{"compound": "RhPt2Al3", "space_group": "P4/mmm, No. 123", "method": "r²SCAN", "V/N [Å³ per atom]": 14.0}
{"compound": "Mg3Hf2TiN6", "space_group": "C2/m, No. 12", "method": "MACE-MPA-0 (machine-learned potential)", "VRH shear modulus G [GPa]": 125.7, "modulus of elasticity (Hill average) [GPa]": 306.1, "Voigt-Reuss-Hill Poisson ratio ν_VRH": 0.218, "polycrystalline longitudinal elastic wave velocity v_l [km s⁻¹]": 6.973, "polycrystalline shear wave velocity [km s⁻¹]": 4.186, "θ_D from elastic constants [K]": 622.9}
{"compound": "strontium tungstate", "space_group": "C2/c, No. 15", "system": "Sc substituting for Sr, 1 of 4 replaced", "method": "GGA-PBEsol", "remark": "doubtful: it relaxed to a cell whose proportions differ from the given one's by over 8%", "theoretical largest energy gap near the Fermi level [eV]": 3.547, "theoretical energy gap between occupied and unoccupied states [eV]": 0.000}
{"compound": "CdZnTe2", "space_group": "R3m", "system": "neutral Cd-on-Te antisite (next to 3 Cd and 1 Zn), under -3% of biaxial strain in the (0001) plane ({111} on the underlying cubic axes), 28-atom cell", "method": "LDA", "theoretical energy gap between occupied and unoccupied states [eV]": 0.403}
{"compound": "IrBiS", "space_group": "Pca21, No. 29", "system": "(1 0 0) surface plane, 6.1 Å thick", "method": "rVV10", "electron affinity χ [eV]": 4.48}
{"compound": "In3Se4", "space_group": "R-3m, No. 166", "system": "freestanding sheet, thickness of 2 layers", "method": "r2SCAN+D3(BJ)", "mean NN distance [angstrom]": 2.724, "thickness excluding van der Waals radii [angstrom]": 22.58, "average interlayer spacing [angstrom]": 12.83}
{"compound": "Li2HOCl", "space_group": "P4mm", "system": "sheet, 1 layer", "method": "r2SCAN+D3(BJ)", "energy of cleavage [J/m²]": 0.79}
{"compound": "ordered Hf0.5Zr0.5TiAs", "space_group": "Cmcm, No. 63", "method": "PET-OMAD-S (machine-learned potential)", "VRH shear modulus G [GPa]": 60.45, "modulus of elasticity (Hill average) [GPa]": 157.2, "maximum zone-centre vibrational frequency of the computational cell [cm⁻¹]": 332.3, "energy relative to the composition-weighted average of ZrTiAs and HfTiAs in their I4/mmm forms [meV per atom]": 0.329, "Voigt-Reuss-Hill Poisson ratio ν_VRH": 0.300, "polycrystalline longitudinal elastic wave velocity v_l [km s⁻¹]": 5.028}
{"compound": "Sc4GaC2Bi", "space_group": "P-6m2, No. 187", "system": "(11-20) surface plane, 8.4 Å thick", "method": "HISS", "WF [eV]": 2.71}
{"compound": "Bi2S2Te", "space_group": "R3m, No. 160", "system": "freestanding sheet, 1-layer", "method": "sX-LDA", "remark": "doubtful", "ionization potential [eV]": 6.76}
{"compound": "Pt5Cu4", "space_group": "I4/mmm", "method": "GGA-PBEsol", "remark": "without LO-TO splitting", "highest optical phonon frequency at Γ [cm⁻¹]": 202}
{"compound": "Co2B", "space_group": "I4/mcm", "system": "Ag substituting for Co, 1 in 16", "method": "r²SCAN", "density of states N(E) averaged over approximately E_F ± 0.4 eV [states/eV per atom]": 0.679, "spin polarisation in the vicinity of the Fermi level [%]": -62.72, "net spin magnetic moment per cell [μ_B]": 19.76, "largest atomic spin magnetic moment [μ_B]": 1.536}
{"compound": "PdAgF4", "space_group": "P21/c, No. 14", "method": "GGA-PBEsol", "remark": "without LO-TO splitting", "highest optical phonon frequency at Γ [cm⁻¹]": 514}
{"compound": "K2NiF6", "space_group": "Fm-3m", "system": "(110) surface, 5.7 Å film", "method": "MACE-MPA-0 (machine-learned potential)", "surface energy [J/m²]": 0.31}
{"compound": "ordered Sc0.625Al0.375N", "space_group": "P2/m, No. 10", "system": "P substituting for N (site 2 of 4), 1 of 16 replaced", "method": "r²SCAN", "energy of substitution [eV]": 4.67}
{"compound": "Y3Ir2NiAl3", "space_group": "P31m, No. 157", "system": "neutral Al interstitial, 27-atom supercell", "method": "vdW-DF-cx", "density of states N(E) averaged over approximately E_F ± 0.4 eV [states/eV per atom]": 0.551}
{"compound": "tin(II) chloride", "space_group": "C2/m, No. 12", "system": "freestanding sheet, 1-layer", "method": "TASK", "electron affinity χ [eV]": 3.03}
{"compound": "UVMoO6", "space_group": "Cm, No. 8", "method": "GGA-PBEsol", "remark": "doubtful", "density of states N(E) averaged over approximately E_F ± 0.4 eV [states/eV per atom]": 0.892, "spin polarisation in the vicinity of the Fermi level [%]": 77.67}
{"compound": "CaLaPdAu", "space_group": "F-43m, No. 216", "system": "(1 1 0) surface plane, 10.2 Å thick", "method": "HSE", "density of states N(E) averaged over approximately E_F ± 0.2 eV [states/eV per atom]": 0.675}
{"compound": "La2ZnCrO6", "space_group": "R-3, No. 148", "method": "HSE", "remark": "doubtful: it includes the strain energy of another functional's geometry", "E_form [eV atom⁻¹]": -2.74}
{"compound": "Np2Pt2In", "space_group": "P4/mbm, No. 127", "method": "LDA", "remark": "not the ground state", "magnetization M [Bohr magnetons per atom]": 1.44}
{"compound": "Ni2CuSb", "space_group": "Fm-3m", "system": "neutral Cu-on-Ni antisite, 32-atom cell, from the pure elements", "method": "MACE-MPA-0 (machine-learned potential)", "formation energy E_f [eV]": 0.51}
{"compound": "Mn3Co", "space_group": "I4/mmm, No. 139", "method": "MACE-MPA-0 (machine-learned potential)", "V/N [Å³ per atom]": 10.9}
{"compound": "Au14AgAl", "space_group": "P4/mmm, No. 123", "system": "neutral Au-site vacancy (site 3 of 5), 32-atom supercell", "method": "GGA-PBEsol", "density of states N(E) averaged over approximately E_F ± 0.4 eV [states/eV per atom]": 0.295}